Within PBEsol, Al- and Ta-codoped o-HfO2 (Pca2₁), Al at 6.25% and Ta at 6.25% of the cation sublattice (Hf28Al2Ta2O64 SQS (one configuration), (001) film, in-plane strain 0% biaxial, single domain, long axis labelled 1, polarization axis labelled 3 with its sense taken from the fluorite parent) (remark: not checked against measurements) is found to have an effective thin-film piezoelectric coefficient d33,f (substrate-clamped, along the surface normal) of -3.80 pm/V.

Within r2SCAN ΔSCF on r2SCAN+rVV10 geometries, a C atom (bonded to 3 H and N; one of 4 alike) of intact adsorbed SiMe2(NMe2)2 on bare Rh(111) (coverage 1.01 per nm²) (remark: its lab check passed, but had no case like this) is found to have a C 1s core-level binding energy (CLBE, Fermi-level reference, aligned to one measured peak) of 285.71 eV.

Within ωB97M-V//r2SCAN+rVV10, the reaction N-H* + Si2Cl6 → N-SiCl3* + SiHCl3 (first ligand exchange; SiCl3 = trichlorosilyl) on (0001) surface of β-Si3N4 covered by 6.0 NH2 and 6.0 NH per nm² (surface supercell of 1.50 nm²) (remark: r2SCAN+rVV10 missed its lab check on barriers; a higher saddle may lie on the way; other bonds change too) is found to have a forward reaction barrier from the adsorbed state of 1.27 eV and an overall reaction barrier, maximum energy rise from any state to a subsequent state, including product desorption of 1.27 eV.

lanthanum-doped tetragonal ZrO2 (space group P42/nmc) with La on 18.8% of its cation sites and compensating vacancies on 4.69% of its O sites (zero stress, one Zr26La6O61 special quasirandom structure (SQS)) was studied in LDA (remark: the same calculation in r2SCAN+rVV10 missed its lab check; the tetragonal cell is distorted, and is tetragonal only on average; nearer to cubic than to tetragonal), where its E − E_mono equals -117.5 meV per formula unit.

Within PBEsol on r2SCAN geometries, amorphous SiO2 (densified) containing one interstitial Al atom (defect charge 0, ensemble average over cells) (remark: not checked against measurements; the glass is a bond-switching model) is found to have an Em for migration 10 Å away from the lowest-energy site of 2.46 eV.

Within transition-state theory on r2SCAN+rVV10, MoCl5 adsorbed on a full inhibitor layer of 1,2,4-triazole (bound by triazole → C2H3N3*; 2.6 per nm²), less one molecule per cell, on bare Mo(110) (1.54 nm² cell) (remark: not checked against measurements; with estimated vibrations) is found to have a kB T² d ln k_des/dT for molecular desorption at 400 °C of 7.07 eV, a log10 of the desorption prefactor of the molecularly adsorbed species in s⁻¹ at 400 °C of 18.1, a log10 of the rate constant for non-dissociative desorption in s⁻¹ at 250 °C of -50.1, a log10 of the rate constant for non-dissociative desorption in s⁻¹ at 400 °C of -34.9 and a log10 of the rate constant for non-dissociative desorption in s⁻¹ at 550 °C of -25.2.

the reaction TiNCl* + H* → TiN* + HCl* on N/Ti-terminated TiN(100) was studied in harmonic transition-state theory on r2SCAN+rVV10//rev-vdW-DF2 (remark: the same calculation in rev-vdW-DF2 missed its lab check on barriers; freeing the products takes more than this barrier; a lower minimum lies just before the saddle; only an estimate, as no saddle converged; a reactant or product has no intact minimum), where its log10 k_fwd (s⁻¹ per site, unit coverages) at 200 °C equals -13.1, its log10 k_fwd (s⁻¹ per site, unit coverages) at 300 °C equals -8.3 and its log10 k_fwd (s⁻¹ per site, unit coverages) at 400 °C equals -4.9.

Ta(HBr)(NH)Br* dissociation into Ta(NH)Br* + HBr* on the nitrogen-terminated (10-11) surface of ε-TaN was studied in r2SCAN+rVV10//rev-vdW-DF2 (remark: the same calculation in rev-vdW-DF2 missed its lab check; the saddle is mainly another motion than the bond's breaking; further bonds break past the saddle), where its activation barrier relative to the adsorbed reactant equals 0.52 eV.

A vacancy on As's site in cubic BAs (F-43m) (charge +1, no free-carrier scattering, 1e20 defects/cm³, 300 K, relaxation-time approximation) was studied in PBEsol (partly with r2SCAN force constants) + T-matrix and Boltzmann transport (remark: the same calculation in r2SCAN missed its lab check on dopants that give free carriers; from a small supercell, whose images affect the defect strongly; a lower structure may have been missed; this charge state may not be the stable one), where its ν at 50% cumulative κL equals 1.6 THz and its phonon mean-free-path threshold below which 50% of heat conduction occurs equals 810 nm.

the second saddle point along the reaction path for W–O bond rupture by H2SO4 in water-solvated WO2(OH)-OWO2OH (cluster model for WO3) (3 further explicit waters, etchant at 1 mol/L, its parts already together, a path on which the metal first binds the new group; at this point: W-O forms) was studied in B3LYP-D4/C-PCM, where its length of the W–O bond to the leaving group equals 1.941 Å, its magnitude of the imaginary vibrational frequency equals 60 cm^-1, its incipient W–O bond length equals 2.965 Å and its bond angle between the attacking and departing groups equals 85 deg.

Within RPBE//rev-vdW-DF2, the reaction CoCp(CO)2* → CoCp(CO)* + CO* on Co(0001) (remark: this method puts whole depositions too far uphill) is found to have a ΔE_rxn (species adsorbed separately) of -0.56 eV.

Within r2SCAN, rhodium vacancy diffusion along the Σ3(112)[1-10] STGB in CsCl-structured RhAl (remark: not checked against measurements) is found to have a segregation energy relative to the same defect in bulk RhAl (negative = favourable) of -0.18 eV.

Within ωB97M-V/SMD//B3LYP-D4, the aqueous cleavage of the Si-As bond of SiH2(OH)-AsH2 (a cluster model of arsenic-doped silicon) by F⁻ (3 additional explicit water molecules, 1 M etchant, associative mechanism) (remark: this method missed its lab check) is found to have a ΔGRC relative to isolated reactants (T = 25 °C) of 22.3 kJ/mol, a G(TS1) − G(separated reactants) for Si–F formation at 25 °C of 43.2 kJ/mol, a Gibbs free energy of the first intermediate (adduct) relative to the separated reactants at 25 °C of 25.4 kJ/mol, a Gibbs free energy change ΔG on going from the separated reactants to the second TS (Si–As scission) at 25 °C of 30.5 kJ/mol, a G_rel of intermediate 2 after bond scission and attachment of a new group to the center (25 °C, reference: separated reactants) of 21.0 kJ/mol and a free energy of the H-transfer transition state TS3 relative to the isolated reactants at 25 °C of 25.1 kJ/mol.

A Ga atom (with a share of the trapped electrons; neighbours O at 1.88, 1.99, 2.09 and 2.11 Å; nearest metal Zn at 2.41 Å; 4.67 Å from the defect) at interstitial H (charge -1; as a hydroxyl; nearest metals Zn at 2.5 Å, Zn at 2.6 Å, In at 2.6 Å, In at 2.8 Å and Ga at 2.9 Å) in non-crystalline InGaZnO4 was studied in LAK ΔSCF on r2SCAN geometries (remark: not checked against measurements; a learned potential made the glass; metals trap two of the electrons, and in HSE06 such forms are almost never as stable as charge +1; includes a lasting rearrangement of the glass; without the cell's charged background, about 0.2 eV higher per unit of positive charge), where its gallium 2p core-level binding energy minus its mean value in the film without defects equals -0.61 eV.

YAl2Ge2 (P-3m1) (r2SCAN structure) was studied in r2SCAN, where its ⟨vF⟩ equals 8.45 ×10⁵ m/s.

the reaction of [In(H2O)6]³⁺ with H2PO4⁻ in water to give [In(H2PO4)(H2O)5]²⁺ and H2O (ligand, in any protonation state: phosphate) was studied in ωB97M-V/C-PCM//B3LYP-D4 with no outer waters (remark: the same calculation in ωB97M-V/SMD missed its lab check), where its log10 K_assoc at T = 25 °C equals 17.0.

Within r2SCAN with semicore states, a Zn atom (bonded to 4 O at 1.95 to 2.09 Å) in amorphous InGaZnO_x (In/Ga/Zn molar ratio 5/1/6) (defect-free quenched configuration #1) (remark: such values missed their lab check; a learned potential made the glass) is found to have a ⁶⁷Zn NMR quadrupolar coupling parameter C_Q of 23.2 MHz.

Within r2SCAN+rVV10, dimethylaluminum chloride on clean Re(0001) (coverage 0.95 per nm², reacted: split into AlC2H6 (on Re) and Cl (on Re), 1 Al-Cl bond opened) (remark: this method missed its lab check; counts from the monomer, though the vapour can be largely dimers; other products may be lower) is found to have an energy of reactive adsorption from the gas phase, negative for exothermic adsorption of -2.37 eV.

Within r2SCAN+rVV10, wurtzite AlN with Zn on 8.33% of the cation sites and Zr on 8.33% of the cation sites ((0001) film at +2% biaxial strain, one quasi-random Al40Zn4Zr4N48 cell, single domain) (remark: not checked against measurements) is found to have an e33 of 2.23 C m⁻², an e31 of -0.53 C m⁻², an e15 of -0.19 C m⁻² and an effective e31 of a clamped film of -1.46 C m⁻².

One Cl2 molecule in glassy SiO2 (at one cell's limiting aperture, a ring window of 9 Si and 9 O atoms, centered 2.13 Å from the closest atom of the undeformed glass, nearest contact Cl–O 2.70 Å) was studied in rev-vdW-DF2 on r2SCAN+rVV10 geometries (remark: not checked against measurements; a learned potential made the glass), where its permeation energy barrier ΔE_perm (top of the easiest pathway through the glass, with the free gas as zero) equals 1.56 eV and its diffusion energy barrier ΔE_diff (top of the easiest pathway through the glass, with the lowest-energy site as zero) equals 2.12 eV.

Within r2SCAN-D4//ωB97X-D3(BJ), the gas-phase ion-pair formation e⁻ + GaMe2(Me-amd) → GaMe(Me-amd)⁺ + CH3⁻ + e⁻ (Me-amd: N,N'-dimethylacetamidinato) (remark: not checked against measurements) is found to have a thermodynamic threshold energy at 0 K of 8.42 eV.

Within r2SCAN+rVV10 with HSE06 band edges, Ti on In's site in In3AlAs4 (P-43m) (an ordered alloy) (remark: spin-orbit coupling matters here, and is left out; less sure for a partly filled d or f shell; this method missed its lab check) is found to have a (+/0) level relative to the valence band maximum of 0.70 eV and a (+/0) level's depth below the conduction band minimum of 0.33 eV.

Within ωB97M-V/SMD//B3LYP-D4, the second transition state in the aqueous cleavage of the Si-Si bond of Si(OSiH3)(SiH3)(OH)-SiH3 (a cluster model of silicon with oxygen) by HF (3 further explicit waters, etchant at 1 mol/L, associative path; at this point: Si-Si breaks and 3 H transfers) is found to have a Wiberg bond index of the Si–Si bond to the leaving group of 0.13, an IAO atomic charge at the Si centre of 1.52 e and an IAO charge on the leaving Si of -0.28 e.

An O atom (neighbours Ga at 1.81 Å (which has 4 O), In at 2.10 Å (6 O), In at 2.11 Å (6 O); 3.83 Å from the defect) at an O vacancy (charge +2; the missing O was bonded to 1 In and 2 Ga; nearest metals Ga at 1.8 Å, Ga at 2.2 Å, In at 2.7 Å, Ga at 3.5 Å and Ga at 3.5 Å) in amorphous indium gallium oxide with an atomic In:Ga ratio of 1:2 was studied in HSE06 ΔSCF on r2SCAN geometries (remark: not checked against measurements; a learned potential made the glass; includes a lasting rearrangement of the glass; without the cell's charged background, about 0.2 eV higher per unit of positive charge), where its oxygen 1s core-level binding energy minus its mean value in the film without defects equals -0.51 eV.

Within HSE06 ΔSCF on r2SCAN geometries, F on O's site in wurtzite BeO (P63mc) (charge +1, atom: O with 4 Be at 1.58 to 1.68 Å, 2.7 Å from the defect) (remark: such values missed their lab check) is found to have an EB(O 1s) − EB(O 1s, perfect crystal) of 0.82 eV.

An ordered monolayer of the carboxylic acid C7H6O2 (R-COOH → RCOO* + ½ H2, R = phenyl) on bare Cu(111) (4.55 molecules per nm², 2 per cell) was studied in optB88-vdW on rev-vdW-DF2 geometries (remark: not checked against measurements), where its per-molecule reaction energy ΔEr (from the uncoated surface and gaseous reactant, ΔEr < 0 favorable) equals -1.24 eV.

the gas-phase dissociation GaFBr2 → GaBr2 + F was studied in B2GP-PLYP-D3(BJ)//ωB97X-D3(BJ) (remark: not checked against measurements), where its bond dissociation energy (BDE) at 0 K equals 5.10 eV.

Within detailed balance with unit sticking on RPBE//rev-vdW-DF2, Al/Co-terminated CoAl(110) with adsorbed Al(CH2CHCH2)(C2H5)2 (remark: the same calculation in rev-vdW-DF2 missed its lab check on binding energies; a bond is so stretched that an adsorbate may be little more than its pieces) is found to have a log10 k_des(200 °C) in s⁻¹ of 5.8, a log10 k_des(300 °C) in s⁻¹ of 8.0 and a log10 k_des(400 °C) in s⁻¹ of 9.5.

the reaction CH2CN* → CH2* + CN* on Si-terminated IrSi(011) (axes b < a < c) was studied in harmonic transition-state theory on r2SCAN+rVV10//rev-vdW-DF2 (remark: the same calculation in rev-vdW-DF2 missed its lab check on barriers; the barrier may be far too high, as the path may not begin at the reactant's lowest pose), where its log10 of the rate constant of the forward reaction in s⁻¹ at 200 °C equals -3.9, its log10 of the rate constant of the forward reaction in s⁻¹ at 300 °C equals -1.0, its log10 of the rate constant of the forward reaction in s⁻¹ at 400 °C equals 1.0 and its 300 °C reverse rate constant per site at unit coverages, log10(k/s⁻¹) equals 3.5.

A surface Ru atom (bonded to 9 Ru, and to Cl of the adsorbate; 1.2 Å below the adsorbate-free surface's top heavy atom; one of 3 alike) beside the adsorbed product of the step HfCl4 → HfCl3* + Cl* on Ru(0001) slab with an ordered (2×2) overlayer of O adatoms in threefold hcp positions (¼ monolayer) (adsorbed at an areal density of 0.99/nm²) was studied in RPBE ΔSCF on r2SCAN+rVV10 geometries (remark: its lab check passed, but had no case like this; the product may have lower forms), where its Ru 3d5/2 core-level binding energy (CLBE, Fermi-level reference, aligned to one measured peak) equals 279.74 eV and its XPS chemical shift of Ru 3d5/2 from the substrate component equals -0.26 eV.

A C atom (bonded to 3 H and C; one of 2 alike) of intact adsorbed iPrOH on pristine (-111) facet of m-HfO2 (adsorbed at an areal density of 0.76/nm²) was studied in HSE06 ΔSCF on r2SCAN+rVV10 geometries (remark: its lab check passed, but had no case like this), where its C 1s BE (vs. E_vac of the adsorbate-free surface, one-point calibration to experiment) equals 290.38 eV.

Within CCSD(T)//ωB97X-D3(BJ), gas-phase MgCl(NCO) fragmentation yielding MgCl and NCO (remark: not checked against measurements) is found to have a bond dissociation energy (BDE) at 0 K of 4.79 eV.